Computed values

- YGeI [P-3m1], compare: mixture: LDA LDA equilibrium volume 27.57 Å³/atom, LDA-calculated formation enthalpy ΔH$_{f}$ at 0 K -1.048 eV per atom